Simulation summary

## SrCa7 (Fm-3m), Zr substituting for Sr, 1 in 4
MACE-MPA-0 (machine-learned potential) results
ΔE_sub: 1.5 eV

## Mn2Co3Pt4Ni3 (P2/m), point defect Ir_Pt (site 3 of 3), sublattice concentration 1/16
DFT-PBEsol results
N(E) within ~0.4 eV of EF: 1.367 states/eV per atom
spin polarization P close to the Fermi level: -6.41 %
cell spin magnetic moment: 54.36 μB
largest local magnetic moment (spin contribution): 3.160 μB

## Fe7Co (R-3m), point defect V_Fe× (site 4 of 4), supercell of 32 atoms, under cobalt-rich conditions
GAM results
remark: doubtful: it includes the strain energy of another functional's geometry
energy of formation: 2.6 eV

## Ga3AlN3P (R3m)
DFT-r2SCAN results
unit-cell edge length a: 6.660 Å
unit-cell parameter c: 8.222 Å